Formula	Case	Theory	Remark	Peak absorption cross section at the oxygen K edge (1st peak out of 2) [Mb]	O K-edge XAS peak cross-section (peak 2 of 2) [Mb]
In-Ga-Zn oxide (amorphous, 1:4:1 metal atomic ratio)	O atom (neighbours Ga at 1.84 Å (which has 4 O), Ga at 1.86 Å (4 O), Zn at 2.01 Å (4 O); 2.18 Å from the defect) at an O vacancy (charge +2; the missing O was bonded to 2 Ga and 1 Zn; nearest metals Ga at 2.0 Å, Ga at 2.3 Å, Ga at 2.6 Å, Zn at 2.7 Å and In at 3.4 Å), convolved with a 1 eV broadening function, energies calibrated on the observed peak of ZnO	r²SCAN with half a core hole	not checked against measurements; a learned potential made the glass; includes a lasting rearrangement of the glass	1.21	1.13